First-principles data

With r²SCAN, we obtain for cubic Au3ZrS4 in #215 (remark: doubtful) a transverse speed of sound in a polycrystal of 1.406 km/s and an elastic Debye temperature of 157.4 K.
With r²SCAN, we obtain for tetragonal RhIrMnTa in #119 (remark: doubtful: it relaxed to a cell whose proportions differ from the given one's by over 8%) a transverse speed of sound in a polycrystal of 2.529 km/s and an elastic Debye temperature of 342.0 K.
With PBEsol, we obtain for tetragonal NiPt2CoMn2 in #99 (remark: not the ground state) a transverse speed of sound in a polycrystal of 2.466 km/s and an elastic Debye temperature of 349.5 K.
Calculations on CaLaAlSn in Amm2 (on the lattice of CaLaGaSn) with r²SCAN yield a transverse speed of sound in a polycrystal of 2.588 km/s and an elastic Debye temperature of 277.5 K.
With PBEsol, we obtain for AgHF2 in P63/mmc (remark: doubtful: two programs disagree under PBEsol) a transverse speed of sound in a polycrystal of 0.914 km/s and an elastic Debye temperature of 129.1 K.
Calculations on triclinic Pt3PdSi4 in #2 with PET-OMat-S (machine-learned potential) yield a transverse speed of sound in a polycrystal of 2.412 km/s and an elastic Debye temperature of 324.7 K.
Calculations on monoclinic dipotassium pentasulfide in #12 with LDA yield a transverse speed of sound in a polycrystal of 2.557 km/s and an elastic Debye temperature of 300.1 K.
With PBEsol, we obtain for rhombohedral SnAlCo4Mn2 in #166 a transverse speed of sound in a polycrystal of 3.397 km/s and an elastic Debye temperature of 492.9 K.
With PBEsol, we obtain for tetragonal Zn3FeHf4 in #123 (ferromagnetic) a transverse speed of sound in a polycrystal of 2.057 km/s and an elastic Debye temperature of 268.5 K.
With r²SCAN, we obtain for tetragonal In3Ni2Co in #123 a transverse speed of sound in a polycrystal of 2.336 km/s and an elastic Debye temperature of 314.0 K.
Calculations on tetragonal Al4As3Sb in #115 with r²SCAN yield a transverse speed of sound in a polycrystal of 3.266 km/s and an elastic Debye temperature of 372.2 K.
With SevenNet-l3i5 (machine-learned potential), we obtain for trigonal SrSbAsO6 in #163 a transverse speed of sound in a polycrystal of 3.110 km/s and an elastic Debye temperature of 428.1 K.
With r²SCAN, we obtain for tetragonal MnCdSi in #129 (in the unit cell of MgMnSi) a transverse speed of sound in a polycrystal of 2.505 km/s and an elastic Debye temperature of 329.1 K.
With HSE06, we obtain for tetragonal Al3MgEu in #119 a transverse speed of sound in a polycrystal of 3.314 km/s and an elastic Debye temperature of 382.8 K.
With PBEsol, we obtain for MnMoP2 in P63/mmc a transverse speed of sound in a polycrystal of 4.415 km/s and an elastic Debye temperature of 618.4 K.
Calculations on tetragonal Cu4Pt5Co in #123 with PBEsol yield a transverse speed of sound in a polycrystal of 2.262 km/s and an elastic Debye temperature of 319.9 K.
With PBEsol, we obtain for Hf2FeN in P63/mmc a transverse speed of sound in a polycrystal of 2.802 km/s and an elastic Debye temperature of 386.6 K.
With PET-MAD-S 1.6 (machine-learned potential), we obtain for MgCd2Hg2Se5 in C2221 a transverse speed of sound in a polycrystal of 1.557 km/s and an elastic Debye temperature of 170.5 K.
With PET-OMat-S (machine-learned potential), we obtain for trigonal ZrHfSbAs in #156 a transverse speed of sound in a polycrystal of 2.562 km/s and an elastic Debye temperature of 301.9 K.
Calculations on monoclinic InLaRb2O4 in #10 with r²SCAN yield a transverse speed of sound in a polycrystal of 2.606 km/s and an elastic Debye temperature of 332.6 K.
Calculations on orthorhombic Pb4SSe2Te in #67 with GFN1-xTB (tight binding) yield a transverse speed of sound in a polycrystal of 2.233 km/s and an elastic Debye temperature of 249.4 K.
Calculations on tetragonal Co6TaZrSc4 in #139 with r²SCAN yield a transverse speed of sound in a polycrystal of 3.219 km/s and an elastic Debye temperature of 426.0 K.
With r²SCAN, we obtain for hexagonal Fe6BSi2 in #189 a transverse speed of sound in a polycrystal of 3.881 km/s and an elastic Debye temperature of 584.2 K.
With SG4, we obtain for orthorhombic SnHf2GeO8 in #65 a transverse speed of sound in a polycrystal of 3.616 km/s and an elastic Debye temperature of 530.8 K.